Computed values

BaSr2Pb3SeS5 (Cm) by PET-MAD-S 1.6 (machine-learned potential) → formation energy from the elements -1.6 eV atom⁻¹